First-principles data

At the r2SCAN+rVV10 level, the etch step SF4(g) → F (on 1 Ti) + SF3 (on 1 O) (SF4 breaking its S-F bond) on pristine (101) facet of anatase TiO₂ (computational cell spanning 1.16 nm² in the surface plane) shows a zero-point contribution to the adsorption energy of the reactant of 0.02 eV and a zero-point energy difference, product minus isolated reactants of 0.01 eV.